Computed values

Compound & Space group & System & Method & Surface energy [J/m²] \\
\hline
KCu2Te2 & I4/mmm & (102) surface & r²SCAN & 0.3 \\
BaSr$_{2}$(AsO$_{4}$)$_{2}$ (01-18) & R-3m, #166 & - & r²SCAN & 0.7 \\
NaZnSnSb (100) & P2$_{1}$, #4 & - & r²SCAN & 0.4 \\
Pb$_{2}$Si$_{3}$O$_{6}$(TeO$_{3}$)$_{2}$ (110) & P2$_{1}$3, #198 & - & r²SCAN & 0.8 \\
monoclinic SrNb$_{2}$O$_{6}$ (011) & - & - & r²SCAN & 1.0 \\
SnSi & P63mc & (10-10) surface & r²SCAN & 0.9 \\
Tc$_{2}$Ru$_{3}$C (10-10) & P-6m2, #187 & - & r²SCAN & 3.1 \\
Cs3InSbAs & Ima2 & (011) surface & r2SCAN+rVV10 & 0.3 \\